Simulation summary

## Ru(dmpd)2 adsorbed on Ru(10-11), dmpd: 2,4-dimethylpentadienyl
rev-vdW-DF2 results
C-H bond length within the adsorbate: 1.14 Å